Simulation summary

Task: estimate the PBE result for an Oᵢ (q = 0) center in PbCl2-type calcium fluoride (24-atom cell, Ca-rich) (remark: doubtful: it includes the strain energy of another functional's geometry).
Answer: defect formation enthalpy ΔH_f 3.42 eV

Task: estimate the SevenNet-0 (machine-learned potential) result for a Nᵢ (q = 0) center in Ta₆O [C2/m] (28-atom cell, Ta-rich).
Answer: defect formation enthalpy ΔH_f -2.72 eV